DFT results

## gas-phase reaction FeCp2 + HF → FeCpF + CpH
transition-state theory on PBE0-D3(BJ) results
remark: not checked against measurements; the products need a change of spin; the barrier from the reactants' complex may be much higher
log10 of the rate per molecule in s⁻¹ under 100 Pa of the co-reactant (200 °C): -12.1
log10 of the rate per molecule in s⁻¹ under 100 Pa of the co-reactant (300 °C): -9.1
log10 of the rate per molecule in s⁻¹ under 100 Pa of the co-reactant (400 °C): -7.0